Simulation summary

| Compound | Symmetry | Theory | Remark | Energy relative to the composition-weighted average of CaAs2 and CaP2 in their P21/m forms [meV/atom] |
|---|---|---|---|---|
| Ca4AsP7 | Cm, monoclinic | r2SCAN+rVV10 | doubtful: it includes the strain energy of another functional's geometry | 1.328 |